- W3Ni2N in P4132, No. 213: r²SCAN, from the Fermi surface average plasma frequency 1.58 eV
- LaThTe6 in Amm2, No. 38: r²SCAN, from the Fermi surface average plasma frequency 5.47 eV
- β-ditantalum nitride: r²SCAN, from the Fermi surface average plasma frequency 4.00 eV
- Rh2TiSi in I4/mmm, No. 139: r²SCAN, from the Fermi surface average plasma frequency 3.10 eV